Simulation summary

Q: What does r2SCAN+rVV10 give for a surface Ga atom (bonded to 4 O, and to N of the adsorbate; 0.8 Å below the adsorbate-free surface's top heavy atom) beside intact adsorbed Zr(NMe2)4 on amorphous InGaZnO4 surface with OH at an areal density of 6.9 nm⁻² (coverage 0.86 per nm²) (remark: one small patch, and a learned potential made the glass; the surface is metastable, as it has a lower form; at best metastable, as a reacted form is lower)?
A: The shortest bond length Ga-O is 1.86 Å, the longest bond length Ga-O is 1.98 Å and the bond length Ga-N (to the adsorbate) is 2.00 Å.